Task: estimate the TM result for La2YAg6Al6 [Fmmm] (remark: doubtful: it includes the strain energy of another functional's geometry).
Answer: energy of mixing from YAg2Al2 and LaAg2Al2 in the I4/mmm structure 0.393 meV/atom